DFT results

| formula | space group | system | theory | Voronoi atomic spin population ρ [electrons] |
|---|---|---|---|---|
| diamond cubic Si | Fd-3m | interstitial C next to interstitial H, charge 0, spin 1/2, about C1 symmetry, nucleus: Si with 4 Si at 2.37 to 2.44 Å, 3.34 Å from the atom with the most spin | PBEsol on HSE06 geometries | 0.037 |